DFT results

[SevenNet-0 (machine-learned potential)] Ag2RhZr [I4/mmm]: elastic constant C44 = 46.40 GPa, ν_VRH = 0.394, polycrystalline longitudinal sound velocity = 4.446 km s⁻¹, aggregate shear-wave velocity VS = 1.858 km s⁻¹, Debye temperature ΘD from the average sound velocity = 241.2 K
[PET-OMat-S (machine-learned potential)] Zr2Si2TeSe [P4mm]: elastic constant C44 = 41.11 GPa, ν_VRH = 0.170
[SevenNet-l3i5 (machine-learned potential)] Ba3LaO4 [I4/mmm]: elastic constant C44 = 32.15 GPa, ν_VRH = 0.315, polycrystalline longitudinal sound velocity = 3.997 km s⁻¹, aggregate shear-wave velocity VS = 2.076 km s⁻¹, Debye temperature ΘD from the average sound velocity = 249.3 K
[PET-OMat-S (machine-learned potential)] Sc5IrPt4 [P4/mmm] (remark: doubtful: the cell is unstable against strain in DFT): elastic constant C44 = 59.68 GPa, ν_VRH = 0.366, polycrystalline longitudinal sound velocity = 4.147 km s⁻¹, aggregate shear-wave velocity VS = 1.905 km s⁻¹, Debye temperature ΘD from the average sound velocity = 244.8 K
[MEAM (force field)] Cu8Co [I4/mmm]: elastic constant C44 = 79.18 GPa, ν_VRH = 0.337, polycrystalline longitudinal sound velocity = 4.977 km s⁻¹, aggregate shear-wave velocity VS = 2.471 km s⁻¹, Debye temperature ΘD from the average sound velocity = 362.7 K
[MACE-MPA-0 (machine-learned potential)] Ir12Fe3Mo [P4/mmm] (remark: not the ground state): elastic constant C44 = 230.5 GPa, ν_VRH = 0.241
[EAM (force field)] PdPt4Fe5 [P4/mmm]: elastic constant C44 = 88.02 GPa, ν_VRH = 0.370, polycrystalline longitudinal sound velocity = 4.332 km s⁻¹, aggregate shear-wave velocity VS = 1.966 km s⁻¹, Debye temperature ΘD from the average sound velocity = 281.2 K
[PET-OMAD-S (machine-learned potential)] GaCu4Pd7 [P-3m1]: elastic constant C44 = 34.79 GPa, ν_VRH = 0.408, polycrystalline longitudinal sound velocity = 4.454 km s⁻¹, aggregate shear-wave velocity VS = 1.754 km s⁻¹, Debye temperature ΘD from the average sound velocity = 248.9 K
[PET-OMAD-S (machine-learned potential)] Pd3B [P6322]: elastic constant C44 = 61.12 GPa, ν_VRH = 0.376, polycrystalline longitudinal sound velocity = 4.998 km s⁻¹, aggregate shear-wave velocity VS = 2.230 km s⁻¹, Debye temperature ΘD from the average sound velocity = 318.8 K
[MACE-MPA-0 (machine-learned potential)] ZrTi3Mn2 [P4/mmm]: elastic constant C44 = 42.91 GPa, ν_VRH = 0.340
[SevenNet-l3i5 (machine-learned potential)] NiCu3Al [R3m]: elastic constant C44 = 44.86 GPa, ν_VRH = 0.364, polycrystalline longitudinal sound velocity = 5.586 km s⁻¹, aggregate shear-wave velocity VS = 2.586 km s⁻¹, Debye temperature ΘD from the average sound velocity = 374.8 K
[PET-OMat-S (machine-learned potential)] Zr6AlAs2 [P-62m]: elastic constant C44 = 63.11 GPa, ν_VRH = 0.303, polycrystalline longitudinal sound velocity = 5.276 km s⁻¹, aggregate shear-wave velocity VS = 2.807 km s⁻¹, Debye temperature ΘD from the average sound velocity = 341.4 K
[MACE-MPA-0 (machine-learned potential)] Cu2Pd3W [P4/mmm]: elastic constant C44 = 109.8 GPa, ν_VRH = 0.314, polycrystalline longitudinal sound velocity = 4.624 km s⁻¹, aggregate shear-wave velocity VS = 2.407 km s⁻¹, Debye temperature ΘD from the average sound velocity = 330.3 K
[PET-OMAD-S (machine-learned potential)] V4Mo3 [R-3m]: elastic constant C44 = 66.46 GPa, ν_VRH = 0.393, polycrystalline longitudinal sound velocity = 5.655 km s⁻¹, aggregate shear-wave velocity VS = 2.375 km s⁻¹, Debye temperature ΘD from the average sound velocity = 332.7 K
[MACE-MPA-0 (machine-learned potential)] AlGa4Ni5 [P4/mmm]: elastic constant C44 = 82.06 GPa, ν_VRH = 0.378
[MACE-MPA-0 (machine-learned potential)] PdAgSn2 [P-3m1]: elastic constant C44 = 24.32 GPa, ν_VRH = 0.386